DFT results

Compound; Symmetry; Case; Functional; Remark; Result
BiSSbTe2; -; As_Te center (next to 3 Sb) in a sheet, doped with 12.5% arsenic; HSE; -; calculated energy gap between occupied and unoccupied states 0.000 eV
ZnSeO4; P2/c; (001) surface, 7.2 Å film; GGA-PBE; doubtful: the cells may differ in a second way, such as a distortion that only some of them made, so their differences needn't come from the stated change; E_vac − E_VBM 8.08 eV